Mo2VSe5Te [Cm] by r2SCAN+D3(BJ) -> calculated electronic band gap 0.0 eV
Ta3WO6 [R3], titanium on the tantalum site (site 3 of 3), 1 out of 12 by r2SCAN+D3(BJ) (remark: doubtful: the cells may differ in a second way, such as a distortion that only some of them made, so their differences needn't come from the stated change) -> N(E) within ~0.4 eV of EF 0.398 states/eV per atom